Computed values

ZrSiO4 (100)/Ru (0001) interface by r²SCAN+rVV10 (remark: this method failed a lab check: a work of adhesion's change between two substrates) → work of separation 1.10 J/m², work of adhesion (at most twice the metal's surface energy) 1.10 J/m², contact angle 131 degrees